With r2SCAN+U, we obtain for Ba2ScPuO6 (Fm-3m) an abs(m_spin) on Pu (SOC) of 2.56 μB.